Calculated properties

NbSi31 (I-43m) by r2SCAN (remark: the magnetic order is undecided) -> largest atomic magnetic moment 0.51 μB, magnetic polarization J 0.02 T, magnitude of the spin polarization at the Fermi level 100 %, energy of the lowest non-ferromagnetic order relative to the ferromagnetic state 2 meV per magnetic atom